Simulation summary

Q: What does r²SCAN+rVV10 on a learned potential's paths give for vacancy-mediated Mg self-diffusion in wurtzite magnesium telluride (ion charge: 2, path: the easiest that leads in all three directions)?
A: The energy barrier for 3D migration is 1.01 eV.

Q: What does r²SCAN on a learned potential's paths give for vacancy-mediated O self-diffusion in HfZr$_3$O$_8$ (space group P$\bar{1}$) (ion charge: -2, path: the easiest that leads in all three directions)?
A: The energy barrier for 3D migration is 0.96 eV.

Q: What does r²SCAN on a learned potential's paths give for vacancy-mediated Cu self-diffusion in enargite Cu$_3$AsS$_4$ (ion charge: 1, path: the easiest that leads in all three directions)?
A: The energy barrier for 3D migration is 0.86 eV.

Q: What does r²SCAN on a learned potential's paths give for vacancy-mediated Ag self-diffusion in 2H-silver (path: the easiest that leads in all three directions)?
A: The energy barrier for 3D migration is 0.60 eV.